wurtzite Al0.75Sc0.25N:Hf with 6.25% cation-site substitution and 2.08% of cation sites vacant for charge compensation, (0001) layer biaxially strained by +1%, one Al32Sc12Hf3N48 quasirandom cell, no configurational averaging by GGA-PBEsol (remark: not checked against measurements) -> static dielectric constant in the c-plane, strain-clamped 10.16, ε_33^S (static) 17.09
wurtzite ZnO:Na (4.17% of cation sites) with compensating O vacancies (2.08% of O sites), fully relaxed Zn46Na2O47 supercell, one special quasi-random structure by LDA (remark: not checked against measurements) -> static dielectric constant in the c-plane, strain-clamped 9.23, ε_33^S (static) 10.08
wurtzite AlN with Be on 4.17% of the cation sites and O on 4.17% of the anion sites, fully relaxed Al46Be2N46O2 supercell, one special quasi-random structure by r²SCAN -> static dielectric constant in the c-plane, strain-clamped 7.81, ε_33^S (static) 9.12
wz-AlN:Mg,Hf with 25% Mg and 25% Hf as percentages of all cation sites, fully relaxed Al24Mg12Hf12N48 supercell, one special quasi-random structure by r²SCAN -> static dielectric constant in the c-plane, strain-clamped 9.34, ε_33^S (static) 14.28
wz-GaN:Li,Zr with 12.5% Li and 25% Zr as percentages of all cation sites, fully relaxed Ga30Zr12Li6N48 supercell, one special quasi-random structure by HSE (remark: not checked against measurements) -> static dielectric constant in the c-plane, strain-clamped 11.06, ε_33^S (static) 18.80
wz-GaN:Ca,Ta with 4.17% Ca and 2.08% Ta as percentages of all cation sites, fully relaxed Ga45Ca2TaN48 supercell, one special quasi-random structure by LDA (remark: not checked against measurements) -> static dielectric constant in the c-plane, strain-clamped 10.14, ε_33^S (static) 11.32
w-GaN:Yb with Yb at 33.3% of cation sites, fully relaxed Ga32Yb16N48 supercell, one special quasi-random structure by r²SCAN+rVV10 (remark: not checked against measurements) -> static dielectric constant in the c-plane, strain-clamped 10.62, ε_33^S (static) 13.42
wurtzite GaN with Er on 16.7% of the cation sites, stress-free, one quasi-random Ga40Er8N48 cell by r²SCAN+rVV10 (remark: not checked against measurements) -> static dielectric constant in the c-plane, strain-clamped 10.34, ε_33^S (static) 12.11
wurtzite Al0.75Sc0.25N with B on 8.33% of the cation sites, (0001) film at +1% biaxial strain, one quasi-random Al32Sc12B4N48 cell by GGA-PBEsol (remark: not checked against measurements) -> static dielectric constant in the c-plane, strain-clamped 10.45, ε_33^S (static) 13.70
w-Ga0.75Sc0.25N:Lu with Lu at 16.7% of cation sites, fully relaxed Ga28Sc12Lu8N48 supercell, one special quasi-random structure by HSE (remark: not checked against measurements) -> static dielectric constant in the c-plane, strain-clamped 10.48, ε_33^S (static) 14.05
w-Al0.67Sc0.33N:B with B at 16.7% of cation sites, fully relaxed Al24Sc16B8N48 supercell, one special quasi-random structure by r²SCAN -> static dielectric constant in the c-plane, strain-clamped 11.32, ε_33^S (static) 16.55
w-Al0.75Sc0.25N:La with La at 2.08% of cation sites, fully relaxed Al35Sc12LaN48 supercell, one special quasi-random structure by r²SCAN+rVV10 -> static dielectric constant in the c-plane, strain-clamped 9.51, ε_33^S (static) 12.56
wurtzite GaN with Zn on 33.3% of the cation sites and Ta on 16.7% of the cation sites, stress-free, one quasi-random Ga24Zn16Ta8N48 cell by HSE (remark: not checked against measurements) -> static dielectric constant in the c-plane, strain-clamped 11.09, ε_33^S (static) 13.91
wurtzite Al0.67Sc0.33N with B on 16.7% of the cation sites, (0001) film at 0% biaxial strain, one quasi-random Al24Sc16B8N48 cell by LDA (remark: not checked against measurements) -> static dielectric constant in the c-plane, strain-clamped 11.52, ε_33^S (static) 17.74
wz-Al0.75Sc0.25N:Mg,Si with 2.08% Mg and 2.08% Si as percentages of all cation sites, fully relaxed Al34Sc12SiMgN48 supercell, one special quasi-random structure by r²SCAN -> static dielectric constant in the c-plane, strain-clamped 9.11, ε_33^S (static) 11.94
w-ZnO:Be with Be at 50% of cation sites, fully relaxed Zn24Be24O48 supercell, one special quasi-random structure by HSE (remark: not checked against measurements) -> static dielectric constant in the c-plane, strain-clamped 8.79, ε_33^S (static) 10.12
wurtzite GaN:Zr with 12.5% cation-site substitution and 4.17% of cation sites vacant for charge compensation, fully relaxed Ga40Zr6N48 supercell, one special quasi-random structure by LDA (remark: not checked against measurements) -> static dielectric constant in the c-plane, strain-clamped 10.71, ε_33^S (static) 15.18
wurtzite AlN with Zn on 8.33% of the cation sites and O on 8.33% of the anion sites, fully relaxed Al44Zn4N44O4 supercell, one special quasi-random structure by HSE -> static dielectric constant in the c-plane, strain-clamped 7.88, ε_33^S (static) 9.28
w-AlN:Nd with Nd at 4.17% of cation sites, fully relaxed Al46Nd2N48 supercell, one special quasi-random structure by r²SCAN -> static dielectric constant in the c-plane, strain-clamped 8.38, ε_33^S (static) 9.91
wz-AlN:Mg,Ti with 16.7% Mg and 16.7% Ti as percentages of all cation sites, fully relaxed Al32Mg8Ti8N48 supercell, one special quasi-random structure by r²SCAN -> static dielectric constant in the c-plane, strain-clamped 9.35, ε_33^S (static) 11.68
wurtzite AlN with Zn on 16.7% of the cation sites and Hf on 16.7% of the cation sites, (0001) film at +1% biaxial strain, one quasi-random Al32Zn8Hf8N48 cell by r²SCAN+rVV10 (remark: not checked against measurements) -> static dielectric constant in the c-plane, strain-clamped 9.64, ε_33^S (static) 13.45
wurtzite-phase Ga0.75Sc0.25N in which 2.08% vacancies on the cation sublattice are compensated by 2.08% vacancies on the nitrogen sublattice, fully relaxed Ga35Sc12N47 supercell, one special quasi-random structure by GGA-PBEsol (remark: not checked against measurements) -> static dielectric constant in the c-plane, strain-clamped 11.10, ε_33^S (static) 13.42
w-AlN:Y with Y at 16.7% of cation sites, (0001) layer biaxially strained by 0%, one Al40Y8N48 quasirandom cell, no configurational averaging by LDA (remark: not checked against measurements) -> static dielectric constant in the c-plane, strain-clamped 9.48, ε_33^S (static) 11.83
w-Al0.83Sc0.17N:La with La at 16.7% of cation sites, fully relaxed Al32Sc8La8N48 supercell, one special quasi-random structure by HSE -> static dielectric constant in the c-plane, strain-clamped 11.97, ε_33^S (static) 14.50